We ran r2SCAN+rVV10 on mercury niobium bromide (Hg2NbBr5) [I4mm] and found that its nearest neighbours (Nb–Br) is 2.39 Å and its nearest neighbours (Hg–Hg) is 2.91 Å. When intermetallic BaMgZn2Ga [Imm2] is calculated with r²SCAN, the nearest neighbours (Zn–Ga) is 2.61 Å, the nearest neighbours (Mg–Ga) is 2.73 Å and the nearest neighbours (Ba–Zn) is 3.51 Å.